Computed values

Calculations on MnTi2O6 (manganese titanium oxide) [P21/c] (temperature: 1500, phases: crystal) with DFT (r2SCAN) yield an AIMD crystal volume at 1500 K of 10.43 A^3/atom. With DFT (r2SCAN), we obtain for BaZrP2 [R-3m] (temperature: 1500, phases: crystal) an AIMD crystal volume at 1500 K of 26.49 A^3/atom.